Simulation summary

Task: estimate the transition-state theory on r2SCAN+rVV10 (no better than guessing on published processes) result for the initial uptake of W(CO)6 after the inhibitor (dimethylamino)trimethylsilane (100 Pa; a layer with a one-molecule gap in each cell wherever it stays) on clean TiN(100) versus amorphous SiO2 with a surface OH density of 4.1 per nm² (precursor at 10 Pa) (remark: this method missed its lab check on sticking probabilities; first steps on ideal surfaces, not a film's selectivity; one patch of a glass that a learned potential made; the limits are for a further step that takes 1 s or no time; the slab has a lower form; this approach missed its lab check on selectivity; uptake on SiO2 is rough).
Answer: lower limit of log10 of the uptake rate on TiN(100) over that on SiO2 at 250 °C 13.4 and upper bound on log10(r_TiN(100)/r_SiO2) at 250 °C 15.6